Calculated properties

Q: What does r2SCAN give for the bcc W(110)/TaN(111)/bcc W(110) junction with 7 atomic layers of N-terminated rock-salt TaN (bottom/middle/top, surface cell ratio 6:5:6, ε_max = 1.3%, in-plane rotation of close-packed rows between adjacent crystals 19° (lower interface), 19° (upper interface)) (remark: an idealized interface; a lower structure may exist)?
A: The interlayer distance from the TaN to the overlying W is 1.73 angstrom, the shortest interfacial N-W distance, TaN to top W is 2.03 angstrom and the shortest interfacial Ta-W distance, TaN to top W is 2.74 angstrom.

Task: estimate the r2SCAN result for the fcc Ir(111) / 7 atomic planes of Ta-terminated WC-type TaN(0001) / fcc Ir(111) junction (layers named in order from the bottom, domain matching 16:13:16 in surface cells, strain within 1.8%, close-packed rows offset in azimuth by 14° then 14° relative to the preceding layer, one lead twinned relative to the other) (remark: an idealized interface).
Answer: lower-interface interlayer spacing, Ir–TaN 2.28 angstrom, shortest Ir–N interatomic distance at the lower Ir/TaN interface 3.65 angstrom and shortest Ir–Ta interatomic distance at the lower Ir/TaN interface 2.51 angstrom